With Stillinger-Weber (force field), we obtain for orthorhombic Zn$_{3}$CdS$_{2}$Te$_{2}$ in Amm2 (Ima2 ordering) an E − E(Cmm2 ordering) of 1.229 meV atom⁻¹.